## Sn 3-atom cluster supported on TiN(111) with a complete F layer occupying the next layer of N sites, lowest-energy structure found, unreacted with the surface
RPBE results
remark: the same calculation in r2SCAN+rVV10 missed its lab check; rests on an intact structure that is metastable against reacting with the surface; an idealized termination
−E_form per atom of the adsorbed cluster, relative to isolated adatoms (positive = stable): 1.61 eV
energy required to detach a single atom from the cluster onto the bare surface as an isolated adatom: 2.62 eV

## Re_2 cluster on a 1T-HfS2 monolayer, lowest-energy structure found, unreacted with the surface
HSE06+D3(BJ)//r2SCAN+rVV10 results
remark: the same calculation in r2SCAN+rVV10 missed its lab check; rests on an intact structure that is metastable against reacting with the surface; its magnetic state differs between methods; the flat form isn't level
−E_form per atom of the adsorbed cluster, relative to isolated adatoms (positive = stable): -0.13 eV
energy required to detach a single atom from the cluster onto the bare surface as an isolated adatom: -0.26 eV
E_b/n relative to isolated gas-phase atoms (positive = bound): 3.42 eV

## a 6-atom Re cluster on bare AlN(10-10), lowest form found, unreacted with the surface
r2SCAN+rVV10 results
remark: this method missed its lab check; a larger cell may hold a lower, longer shape; the flat form isn't level
−E_form per atom of the adsorbed cluster, relative to isolated adatoms (positive = stable): 2.80 eV
energy required to detach a single atom from the cluster onto the bare surface as an isolated adatom: 4.46 eV
E_form per atom (vs. bulk metal): 2.44 eV
E_b/n relative to isolated gas-phase atoms (positive = bound): 5.52 eV
energy cost of dividing into two surface-bound clusters with 4 and 2 atoms: 4.14 eV
energy cost of dividing into two surface-bound clusters with 3 and 3 atoms: 4.75 eV

## a 2-atom Pd cluster on Si(111), with one CH3 on each top Si atom, lowest form found, unreacted with the surface
HSE06+D3(BJ)//r2SCAN+rVV10 results
remark: the same calculation in r2SCAN+rVV10 missed its lab check; may include a change of the surface itself; an atom lies within the surface; the lowest form lies wholly beneath the top layer; a much lower form may have been missed; rests on an intact structure that is metastable against reacting with the surface; a lower structure may have been missed; the heaped form may be barely stable, or a saddle; the flat form isn't level
−E_form per atom of the adsorbed cluster, relative to isolated adatoms (positive = stable): 0.10 eV
energy required to detach a single atom from the cluster onto the bare surface as an isolated adatom: 0.19 eV